Simulation summary

Within r²SCAN molecular dynamics, the recoil ejection of Cl from the surface of initially bare TiN(100), then modified (N replaced by 3 Cl: 2.8 per nm²) (single trajectory, topmost Cl bonded to 2 Ti atoms of the slab and given 6.832 eV of kinetic energy along the outward normal, 0.71 nm² supercell, T = 0 K) (remark: the fragment may still share charge with the slab where its flight was stopped) is found to have a kinetic energy of the Cl along the normal (at 75.65 fs) of 1.94 eV, a kinetic energy of the Cl along the normal (at 93.2 fs) of 1.52 eV and a kinetic energy of the Cl along the normal (at 109.17 fs) of 1.32 eV.
The recoil ejection of Cl from the surface of initially clean Cu(100) with 3.9 Cl atoms added per nm² (single trajectory, topmost Cl bonded to 4 Cu atoms of the slab and given 3.758 eV of kinetic energy along the outward normal, 1.01 nm² supercell, T = 0 K) was studied in r²SCAN molecular dynamics (remark: the fragment may still share charge with the slab where its flight was stopped), where its kinetic energy of the Cl along the normal (at 13.26 fs) equals 3.18 eV, its kinetic energy of the Cl along the normal (at 24.61 fs) equals 2.46 eV, its kinetic energy of the Cl along the normal (at 40.57 fs) equals 1.68 eV, its kinetic energy of the Cl along the normal (at 60.02 fs) equals 1.12 eV and its kinetic energy of the Cl along the normal (at 79.22 fs) equals 0.88 eV.
The recoil ejection of Cl from the surface of Si(111) surface capped with one H per outermost atom and then modified by adding HCl at an areal density of 5.2 nm⁻² (individual trajectory of chlorine recoiling perpendicularly outward from the very top of the slab, initial kinetic energy 6.204 eV, 1 Cl–Si bond to the surface, 0 K, 1.15 nm² cell) was studied in r²SCAN molecular dynamics, where its kinetic energy of the Cl along the normal (at 9.27 fs) equals 5.25 eV, its kinetic energy of the Cl along the normal (at 20.02 fs) equals 3.80 eV, its kinetic energy of the Cl along the normal (at 32.65 fs) equals 2.58 eV, its kinetic energy of the Cl along the normal (at 45.85 fs) equals 1.75 eV, its kinetic energy of the Cl along the normal (at 63.45 fs) equals 1.24 eV and its kinetic energy of the Cl along the normal (at 83.25 fs) equals 0.99 eV.
The recoil ejection of Cl from the surface of α-cristobalite SiO2(101) surface with 4.9 Cl atoms per nm² (individual trajectory of chlorine recoiling perpendicularly outward from the very top of the slab, initial kinetic energy 5.918 eV, 1 Cl–Si bond to the surface, 0 K, 1.63 nm² cell) was studied in r²SCAN molecular dynamics, where its kinetic energy of the Cl along the normal (at 9.56 fs) equals 4.67 eV, its kinetic energy of the Cl along the normal (at 21.3 fs) equals 2.91 eV, its kinetic energy of the Cl along the normal (at 36.59 fs) equals 1.51 eV, its kinetic energy of the Cl along the normal (at 54.59 fs) equals 0.84 eV and its kinetic energy of the Cl along the normal (at 84.59 fs) equals 0.41 eV.